When the (110) surface of CsI4 (space group P21/c) is calculated with r2SCAN+rVV10, the surface energy is 0.20 J/m². We ran r²SCAN on a trigonal ZrGd₂N₃(101̄3) slab (space group #164) and found that its surface energy is 1.49 J/m². When the (111) surface of HfMoAl (space group Amm2) is calculated with r²SCAN, the surface energy is 2.32 J/m². We ran r²SCAN on the (103) surface of BeGa2S4 (space group I-42m) and found that its surface energy is 0.54 J/m². When a hexagonal Ni₆LiSi₄(213̄1) slab (space group #187) (no spin) is calculated with r²SCAN, the surface energy is 1.76 J/m². When a monoclinic Mo₅Nb₅Si₆(010) slab (space group #8) is calculated with r²SCAN, the surface energy is 2.39 J/m². We ran r²SCAN on the (102) surface of Hf2TaC3 (space group Pnma) and found that its surface energy is 2.09 J/m². We ran r²SCAN on the (001) surface of epsilon-Ag3Sn (space group Pmmn) and found that its surface energy is 0.68 J/m².